Simulation summary

- the gas-phase reaction EtCpH → cyclo[C(CHCH3)CHCHCHCH] + H2, EtCpH: 1-ethylcyclopentadiene: ωB97M-V//PBE0-D3(BJ) (remark: this method missed its lab check on main-group barriers) activation enthalpy at 298 K (one step) 410.7 kJ/mol